## tetragonal O<sub>6</sub>RuSr<sub>2</sub>Zr in P4/mmm, No. 123
AM05 results
remark: not the ground state; doubtful
DOS near E<sub>F</sub> (about ±0.2 eV): 0.399 states/eV per atom
largest single-site spin moment (m<sub>max</sub>): 0.765 μ_B